[r2SCAN] RbMnCl2Br (space group I4/mcm), neutral Mn vacancy, 40-atom cell: net spin moment of the cell = 3 μB, largest spin moment on one atom = 4.520 μB
[WC] In2GaP3 (space group Pmm2), neutral indium vacancy (site 1 of 3), 24-atom supercell (remark: doubtful): net spin moment of the cell = 0.006 μB, largest spin moment on one atom = 0.001 μB
[HISS] Ta2MnSe4 (space group P-1), molybdenum substitutional on manganese, 1/4 substitution: net spin moment of the cell = 5.262 μB, largest spin moment on one atom = 4.442 μB
[r2SCAN+rVV10] ordered chalcopyrite zinc tin diphosphide, tungsten substitutional on tin, 1/8 substitution: net spin moment of the cell = 2 μB, largest spin moment on one atom = 1.036 μB
[r2SCAN] CdHg3Zn4S8 (space group P3m1), neutral zinc vacancy (site 4 of 4), 48-atom supercell (remark: doubtful: the moment doesn't fit the electron count, so bands are partly filled on this k-mesh): net spin moment of the cell = 0.750 μB, largest spin moment on one atom = 0.121 μB
[HSE12] Zr3Fe (space group P4/mmm), zinc substitutional on iron, 1/8 substitution (remark: doubtful): net spin moment of the cell = 4.865 μB
[r2SCAN] Rb2Cu2STe (space group Amm2), Sb substituting for S, 1 in 6: net spin moment of the cell = 1 μB, largest spin moment on one atom = 0.226 μB
[RS-DDH] HfSnO4 (space group P-421m), gallium substitutional on tin, 1/4 substitution (remark: doubtful): net spin moment of the cell = 1 μB
[SCAN+rVV10] hexagonal potassium lithium sulphate, neutral lithium vacancy, 42-atom supercell: net spin moment of the cell = 1 μB, largest spin moment on one atom = 0.092 μB
[MS-B86bl] silicon(IV) oxide (SiO2) (space group I-42d), gallium substitutional on silicon, 1/16 substitution: net spin moment of the cell = 1 μB, largest spin moment on one atom = 0.130 μB
[r2SCAN+rVV10] NaLa2FeO6 (space group R-3), neutral lanthanum vacancy, 30-atom supercell: net spin moment of the cell = 12 μB, largest spin moment on one atom = 2.461 μB
[r2SCAN] wolframite-type magnesium molybdate (space group P2/c), silver substitutional on molybdenum, with 25% silver: net spin moment of the cell = 1 μB, largest spin moment on one atom = 0.413 μB
[optB88-vdW] monoclinic zirconium(IV) oxide, tungsten substitutional on zirconium, 1/8 substitution: net spin moment of the cell = 2 μB
[HSE06] Y2CoAg (space group P4/mmm), aluminum substitutional on cobalt, 1/8 substitution (remark: doubtful): net spin moment of the cell = 8.424 μB
[PBEsol] 24R-carborundum, beryllium substitutional on silicon (site 4 of 8), with 12.5% beryllium (remark: doubtful): net spin moment of the cell = 0.395 μB, largest spin moment on one atom = 0.159 μB
[r2SCAN] InCrBF6 (space group P1), O substituting for F (site 4 of 6), 8.33% O: net spin moment of the cell = 7 μB, largest spin moment on one atom = 3.062 μB
[r2SCAN] Ag2GeS3 (space group Cm), beryllium substitutional on germanium, 1/6 substitution (remark: doubtful): net spin moment of the cell = 0.434 μB, largest spin moment on one atom = 0.051 μB
[r2SCAN] distrontium stannate (Sr2SnO4) (space group P42/ncm), rhodium substitutional on strontium, 1/8 substitution: net spin moment of the cell = 1 μB
[MGGAC] MgZrTiO5 (space group Cmc21), N substituting for O (site 5 of 5), 10% N: net spin moment of the cell = 1.002 μB, largest spin moment on one atom = 0.592 μB
[r2SCAN] cubic dicalcium stannide (space group Fm-3m), arsenic substitutional on tin, 1/8 substitution (remark: doubtful: the moment doesn't fit the electron count, so bands are partly filled on this k-mesh): net spin moment of the cell = 0.778 μB, largest spin moment on one atom = 0.020 μB
[LDA] In3Ga2Al3P8 (space group Pm), neutral native phosphorus interstitial, 32-atom supercell (remark: doubtful: the moment doesn't fit the electron count, so bands are partly filled on this k-mesh): net spin moment of the cell = 0.860 μB, largest spin moment on one atom = 0.265 μB
[r2SCAN+rVV10] chalcopyrite cadmium silicon diarsenide (space group I-42d), iron substitutional on silicon, with 10% iron: net spin moment of the cell = 4 μB, largest spin moment on one atom = 3.332 μB
[r2SCAN] chalcopyrite magnesium germanium diphosphide, tantalum substitutional on magnesium, with 10% tantalum: net spin moment of the cell = 1 μB, largest spin moment on one atom = 0.436 μB
[PBEsol] 2H-YCuO2 (space group P63/mmc), Ir substituting for Cu, 12.5% Ir: net spin moment of the cell = 2 μB
[TASK] AgNCO (space group P21/m), germanium substitutional on oxygen, 1/8 substitution: net spin moment of the cell = 1.998 μB
[r2SCAN+D3(BJ)] Ra2ZrO4 (space group I4/mmm), neutral zirconium vacancy, 35-atom supercell: net spin moment of the cell = 4 μB, largest spin moment on one atom = 0.814 μB
[r2SCAN] Sc7GaN8 (space group C2/m), neutral scandium vacancy (site 2 of 4), 32-atom supercell (remark: doubtful: the moment doesn't fit the electron count, so bands are partly filled on this k-mesh): net spin moment of the cell = 1.611 μB, largest spin moment on one atom = 0.318 μB
[AM05] ZrFe2Si (space group Fm-3m), neutral iron-on-silicon antisite, 32-atom supercell (remark: doubtful: the moment doesn't fit the electron count, so bands are partly filled on this k-mesh): net spin moment of the cell = 4.881 μB, largest spin moment on one atom = 2.929 μB
[LDA] Sr2HgO2Br2 (space group C2/m), indium substitutional on mercury, 1/4 substitution: net spin moment of the cell = 0.926 μB, largest spin moment on one atom = 0.321 μB
[r2SCAN+D3(BJ)] InAl4AsSb4 (space group R3m), neutral aluminum-on-arsenic antisite, 70-atom supercell (remark: doubtful: the moment doesn't fit the electron count, so bands are partly filled on this k-mesh): net spin moment of the cell = 0.998 μB, largest spin moment on one atom = 0.176 μB
[PBEsol+SOC] CdI2-type nickel(IV) oxide, bromine substitutional on oxygen, with 8.33% bromine: net spin moment of the cell = 0.993 μB, largest spin moment on one atom = 0.191 μB, largest orbital moment on one atom, in size = 0.006 μB
[LDA] ZrGe2N4 (space group Cc), scandium substitutional on zirconium, 1/4 substitution: net spin moment of the cell = 1 μB, largest spin moment on one atom = 0.624 μB